Computed values

atomic N adsorbed on Ir(111) precovered with 1.9 hfac per nm², 1.61 nm² cell, hfac: hexafluoroacetylacetonate; rev-vdW-DF2; smallest bond length between N of the adsorbate and Ir of the surface 1.95 Å